DFT results

Calculations on an N atom (bonded to H and 2 C, and to Si of the surface; donating an H bond to N) of intact adsorbed HNMe2 on bare (0001)-oriented β-Si₃N₄ surface (coverage 0.67 per nm²) with PBEsol ΔSCF on r2SCAN+rVV10 geometries (remark: its lab check passed, but had no case like this; the surface is metastable, as it has a lower form) yield a N 1s BE (vs. E_vac of the adsorbate-free surface, one-point calibration to experiment) of 406.34 eV and a N 1s chemical shift referenced to the substrate's own N 1s line of 3.52 eV.